Calculated properties

compound; system; theory; remark; average a-axis dynamical effective charge of oxygen [e]; mean Born charge of oxygen in the b direction [e]; mean cc component of the Born effective charge tensor of O [e]
perovskite SrTiO3:Na,Ta (2 Na_Sr + 2 Ta_Ti per 8 f.u.); one fully relaxed SQS supercell, Cm symmetry, apc ≤ bpc ≤ cpc; PBEsol on r2SCAN+rVV10 geometries; not checked against measurements; -3.04; -3.11; -3.11